At the HSE06 level, Mg$_{2}$Sb$_{2}$O$_{7}$ [C2/m, monoclinic] shows a theoretical band gap of 4.08 eV.